Task: estimate the r2SCAN meta-GGA result for the strontium copper arsenide SrCuAs in P63/mmc.
Answer: density 5.61 g/cm^3, formation energy with respect to competing phases -83 meV atom⁻¹ and cohesive energy (E_coh) 3.80 eV/atom

Task: estimate the r2SCAN meta-GGA result for ordered Ta0.4Nb0.6Re (111) in P4/mmm.
Answer: work function 4.47 eV

Task: estimate the r2SCAN meta-GGA result for LuAl(BO3)2 in R-3.
Answer: formation energy per atom -3.15 eV/atom

Task: estimate the r2SCAN meta-GGA result for Sc2TiN3 in C2/m.
Answer: bulk modulus 240 GPa

Task: estimate the r2SCAN meta-GGA result for V6Rh28Cd7Zn18Si in Cm.
Answer: formation energy per atom -0.47 eV/atom

Task: estimate the r2SCAN+rVV10 result for the cesium scandium telluride CsSc18Te21 in P-62m.
Answer: formation energy per atom -1.40 eV/atom

Task: estimate the r2SCAN meta-GGA result for Rb3Ba5TiNb3O15(O2) in P1.
Answer: calculated Eg 4.28 eV

Q: What does DFT (PBEsol) give for the magnesium technetium nitride Mg5Tc2N8 in Pm (compare: mixture)?
A: The PBEsol equilibrium volume is 13.62 Å³ per atom and the PBEsol formation energy is -0.514 eV/atom.

Q: What does r2SCAN meta-GGA give for a (02-21)-oriented surface of copper iridium oxide CuIr2O6 in P321?
A: The surface energy per unit area is 1.56 J m⁻².

Q: What does HSE06 hybrid DFT give for LiAl7O2N6 in P2/m?
A: The calculated direct band gap is 5.34 eV.

Q: What does r2SCAN+rVV10 give for RbZr2SeS3 in Cmcm?
A: The cell volume per atom is 28.0 Å³ per atom.

Q: What does DFT (PBEsol) give for Nd5NSe4 (151) in C2/m?
A: The work function is 2.66 eV.

Q: What does r2SCAN meta-GGA give for the bismuth indium tin oxide BiInSn2O8 in Immm?
A: The cell volume per atom is 12.7 Å³ per atom.

Q: What does r2SCAN meta-GGA give for a neutral V_Fe center in FeCoAl2 intermetallic in I4/mmm?
A: The net moment change per monovacancy (ΔM_vac) is 2.22 μB.

Q: What does r2SCAN+rVV10 give for K5Bi4InSe2S8 in R-3m?
A: The bulk modulus is 45 GPa.

Task: estimate the r2SCAN meta-GGA result for RhCdSn intermetallic in Amm2.
Answer: density 8.85 g/cm^3, formation energy with respect to competing phases 67 meV atom⁻¹, cohesive energy (E_coh) 3.53 eV/atom and total density of states (TDOS) at EF 0.46 per eV per atom